DFT results

## anatase (TiO₂), under uniaxial strain of +2.4% in the [001] direction, other dimensions fixed
PET-MAD-S 1.6 (machine-learned potential) results
frequency of the lowest Γ-point optical mode (negative values denote imaginary frequencies): 105.8 cm⁻¹